We ran r2SCAN on a neutral vacant Sb site (3-fold site) in a sheet of Sb₂Se₃ (diantimony triselenide) (supercell of 30 atoms) and found that its calculated widest DOS gap near the Fermi level EF is 0.939 eV and its calculated HOMO-LUMO gap is 0.000 eV. We ran LDA on the (110) surface plane of B2 MgAu in Pm-3m (film 6.9 angstroms in thickness) and found that its WF is 4.32 eV. When the (010) surface plane of ordered WGe₀.₅Si₁.₅ in Amm2 (film 4.6 angstroms in thickness) is calculated with PBE (remark: doubtful: it includes the strain energy of another functional's geometry), the surface energy σ is 2.00 J/m^2. When ordered Si₀.₅Ge₀.₃₇₅Sn₀.₁₂₅ in P3m1 is calculated with PBE, the average DOS within approximately ±0.4 eV of the Fermi level is 0.082 states/eV per atom. We ran PBEsol on CaZnBiF in P4/nmm and found that its formation enthalpy is -1.61 eV/atom. When the (100) surface plane of HfTiGe₂Si₂ in C2 (film 6.5 angstroms in thickness) is calculated with PBEsol, the mean nearest-neighbour (NN) spacing is 2.590 Å, the vertical distance between the film's topmost and bottommost nuclei is 4.648 Å and the min. internuclear distance is 2.524 Å. When the (100) surface plane of Na₂CdSnTe₄ in I-42m (film 12.3 angstroms in thickness) is calculated with PBEsol, the electron affinity is 4.71 eV. We ran PBE on the (110) surface plane of Heusler MnAu₂Al (film 9.0 angstroms in thickness) and found that its net magnetization is 1.04 μB/atom. When Sn₃SbAs₂ in Immm is calculated with PET-OMAD-S (machine-learned potential), the compression modulus is 61 GPa. We ran PBEsol on the (001) surface plane of rutile molybdenum(IV) oxide (film 7.9 angstroms in thickness) and found that its mean nearest-neighbour (NN) spacing is 1.900 Å, its vertical distance between the film's topmost and bottommost nuclei is 5.992 Å and its min. internuclear distance is 1.874 Å. We ran vdW-DF-cx on the (11-20) surface of NiFe in P-6m2 (8.8 Å film) (remark: doubtful: it includes the strain energy of another functional's geometry) and found that its surface energy σ is 3.00 J/m^2. We ran rSCAN on TiSiO₄ (titanium orthosilicate) in Pmc2₁ (remark: doubtful) and found that its me* is 2.48 mₑ.